Calculated properties

| formula | symmetry | system | theory | result |
|---|---|---|---|---|
| LiPtIn2 | Fm-3m | - | vdW-DF | minimum optical phonon frequency ω_min at the Γ point (imaginary modes negative) 90.46 cm^-1 |
| CsCuS | Cmcm | - | MACE-MPA-0 (machine-learned potential) | minimum optical phonon frequency ω_min at the Γ point (imaginary modes negative) 48.50 cm^-1 |
| V4Ni | C2/m | -1.5% biaxial strain in the (001) plane | PET-OMat-S (machine-learned potential) | minimum optical phonon frequency ω_min at the Γ point (imaginary modes negative) 133.2 cm^-1 |
| CaLaS2 | P4/mmm | - | vdW-DF3-opt2 | minimum optical phonon frequency ω_min at the Γ point (imaginary modes negative) 108.9 cm^-1 |
| V3TiC4 | Cmmm | - | HSE06 | minimum optical phonon frequency ω_min at the Γ point (imaginary modes negative) 143.6 cm^-1 |
| tantalum diarsenide (TaAs2) | P6_222 | at a pressure of 10 GPa | HSE06 | minimum optical phonon frequency ω_min at the Γ point (imaginary modes negative) 84.04 cm^-1 |
| InAl3P2Sb2 | Cm | +2.25% [010]/[001] shear strain | PBEsol | minimum optical phonon frequency ω_min at the Γ point (imaginary modes negative) 41.57 cm^-1 |
| TeAsBr | P3m1 | - | LDA | minimum optical phonon frequency ω_min at the Γ point (imaginary modes negative) 87.68 cm^-1 |
| LaLiSTe | R-3m | +0.75% biaxial strain in the (10-10) plane | PBEsol | minimum optical phonon frequency ω_min at the Γ point (imaginary modes negative) 51.29 cm^-1 |
| Ti3NbNi2 | Fmm2 | - | PET-OMat-S (machine-learned potential) | minimum optical phonon frequency ω_min at the Γ point (imaginary modes negative) 120.0 cm^-1 |
| Ca2MgAsSb | Cmc2_1 | at a pressure of 2 GPa | r2SCAN | minimum optical phonon frequency ω_min at the Γ point (imaginary modes negative) 65.01 cm^-1; average ε∞ 8.486; n∞ (orientational average) 2.913 |
| AlNbO4 | Pnc2 | +2.4% uniaxial strain along [100] | HSE06 | minimum optical phonon frequency ω_min at the Γ point (imaginary modes negative) 147.0 cm^-1 |
| PbSnTe2 | R3m | ε_[1-100] = +1.2%, uniaxial | CHGNet 0.3.0 (machine-learned potential) | minimum optical phonon frequency ω_min at the Γ point (imaginary modes negative) 13.85 cm^-1 |
| Ba3SiS4O | R3m | - | MACE-MPA-0 (machine-learned potential) | minimum optical phonon frequency ω_min at the Γ point (imaginary modes negative) 29.44 cm^-1 |
| PdSnS4 | C2/m | - | r²SCAN+D3(BJ) | minimum optical phonon frequency ω_min at the Γ point (imaginary modes negative) 111.7 cm^-1 |
| In6N5As | P31m | - | GFN1-xTB (tight binding) | minimum optical phonon frequency ω_min at the Γ point (imaginary modes negative) 53.16 cm^-1 |
| strontium pyrovanadate (Sr2V2O7) | C2/m | - | r2SCAN | minimum optical phonon frequency ω_min at the Γ point (imaginary modes negative) 64.02 cm^-1; mean κ_lat (T = 300 K) 2.151 W/m·K; orientation-averaged phonon thermal conductivity at 300 K for isotopically pure material 2.153 W/m·K |
| CaHgO2 | P6_3/mmc | - | vdW-DF2 | minimum optical phonon frequency ω_min at the Γ point (imaginary modes negative) 24.74 cm^-1 |
| SnC7Si4 | P1 | - | GFN1-xTB (tight binding) | minimum optical phonon frequency ω_min at the Γ point (imaginary modes negative) 122.8 cm^-1 |
| RbNa2Sc3Te6 | Cm | - | PBEsol | minimum optical phonon frequency ω_min at the Γ point (imaginary modes negative) 62.65 cm^-1 |
| Zr2Ni2Sn | Cmmm | - | r2SCAN | minimum optical phonon frequency ω_min at the Γ point (imaginary modes negative) 93.04 cm^-1 |
| ScTi2N3 | P-3m1 | - | PET-MAD-S 1.6 (machine-learned potential) | minimum optical phonon frequency ω_min at the Γ point (imaginary modes negative) 209.3 cm^-1 |
| In4As3Sb | R3m | (0001) biaxial strain, ε = -1.5% | r2SCAN | minimum optical phonon frequency ω_min at the Γ point (imaginary modes negative) 30.83 cm^-1 |
| CaCdO2 | P3121 | on the lattice of SrCdO2 | r2SCAN | minimum optical phonon frequency ω_min at the Γ point (imaginary modes negative) 71.91 cm^-1; average ε∞ 4.037; n∞ (orientational average) 2.009 |